Calculations on a freestanding sheet of 2H-SSeW (4 ML) with PBE+D3(BJ) (remark: doubtful) yield an ionization energy of 3.34 eV.

Calculations on the monoclinic Ga2O3 (100) surface (18.2 Å thick film) with HSE06@PBE yield an ionization energy of 8.40 eV.

Calculations on a freestanding sheet of S3W [P4/ncc, tetragonal] (1 monolayer) with r2SCAN meta-GGA yield an ionization energy of 5.96 eV.

Calculations on a (110)-oriented film of S2Si (film thickness ~14 Å) with DFT (PBE) yield an ionization energy of 6.77 eV.